rev-vdW-DF2 predicts that the band of the bend of OH bonded to Si (mixed with the Si-O stretch of OH bonded to Si; motion of the slab's own bonds; 3 modes per cell) at the reacting site before the step O-H* + Si(nPr)(OMe)3 → O-Si(OMe)3* + C3H8 on OH-terminated α-cristobalite SiO2(101) with 4.9 single Si-OH groups per nm² (1.6 nm² cell) (remark: not checked against measurements) has an out-of-plane IR intensity per cell of 33 km/mol.